Simulation summary

Compound	Symmetry	Case	Functional	Remark	Maximum host-atom displacement Δr_max [angstrom]
zinc-blende ZnS	-	neutral H at an interstitial site, simulation box of 32 atoms	PBEsol	-	0.578
TaMoC2	P-6m2, no. 187	neutral H at an interstitial site, simulation box of 36 atoms	PBE	-	0.057
Ba2TiNbO6	P4/mmm, no. 123	neutral Ba interstitial, simulation box of 30 atoms	PBEsol	-	0.541
Sc6CdIn	P-6m2	neutral C interstitial, 24-atom cell	PBEsol	-	0.064
SnSSe	P3m1, no. 156	neutral O at an interstitial site, simulation box of 24 atoms	PBE+D3(BJ)	-	0.594
Mg4GeSiO8	P3m1, no. 156	neutral vacancy on the O sublattice (site 4 of 4), simulation box of 28 atoms	PBE	-	0.281
FeB-type TiSi	Pnma	neutral C interstitial, 32-atom cell	r2SCAN	-	0.175
beta-MnO2	P42/mnm	neutral F interstitial, 24-atom cell	PBEsol	-	0.369
rock-salt ScN	Fm-3m, no. 225	neutral H at an interstitial site, simulation box of 32 atoms	PBE	-	0.128
SiGe	Cm	neutral Cu interstitial, 30-atom cell	PBEsol	-	0.125
K5SnAs3	P2_1/c, no. 14	neutral Sn interstitial, simulation box of 36 atoms	r2SCAN	-	1.771
Ag3Sb	Pmmn	neutral Ag interstitial, 32-atom cell	PBE	-	1.209
GaAl11	Amm2, no. 38	neutral Ga interstitial, simulation box of 36 atoms	PBEsol	-	0.664
As2Sb2SeTe5	Cm	neutral As interstitial, 30-atom cell	PBE	-	1.346
BiSb3Se6	Cm, no. 8	neutral Sb interstitial, simulation box of 30 atoms	PBE+D3(BJ)	-	0.974
Ga2AlP3	P3m1	neutral Al interstitial, 24-atom cell	LDA	-	2.139
ordered Ga0.75Al0.25As	Pm, no. 6	neutral Li at an interstitial site, simulation box of 32 atoms	PBE	-	0.117
tetragonal WO3	P4/ncc	neutral O vacancy (next to 1 W), 32-atom cell	r2SCAN	-	0.582
ordered Ta0.25Nb0.75	Fm-3m, no. 225	neutral H at an interstitial site, simulation box of 32 atoms	PBE	-	0.082
NbWMoSi6	Fmm2, no. 42	neutral O at an interstitial site, simulation box of 27 atoms	PBEsol	-	0.207
HfTe2	P-3m1	neutral Li interstitial, under +1.2% of biaxial strain in the (0001) plane, 27-atom cell	PBE+D3(BJ)	-	0.038
AgCuAl2O4	P-6m2, no. 187	neutral O interstitial, simulation box of 32 atoms	PBE	-	0.189
InAlPAs	Pmm2, no. 25	neutral Al interstitial, simulation box of 32 atoms	LDA	-	0.125
CuAg7O4	R-3m, no. 166	neutral Ag interstitial, simulation box of 24 atoms	PBEsol	-	1.276
CdZn3S3Se	Cm, no. 8	neutral S interstitial, simulation box of 32 atoms	PBEsol	-	0.904
TiN	-	neutral C at an interstitial site, simulation box of 32 atoms	PBE	-	1.266
Ge2SSe	Pmn21	neutral Ge interstitial, 32-atom cell	rev-vdW-DF2	-	1.449
ordered Ge0.25Si0.75	Pmma, no. 51	neutral Ge interstitial, simulation box of 32 atoms	r2SCAN	doubtful: a label or description may not fit the structure that was computed	2.485
β-GaS	P63/mmc	neutral Li interstitial, 32-atom cell	PBE+D3(BJ)	-	0.084
InN	F-43m, no. 216	neutral O at an interstitial site, simulation box of 32 atoms	PBEsol	-	0.569
GaF3	R-3c	neutral H interstitial, 32-atom cell	PBE	-	0.352
ordered Ge0.5Si0.5O2	P2_1/c, no. 14	neutral O interstitial, simulation box of 36 atoms	PBEsol	-	0.814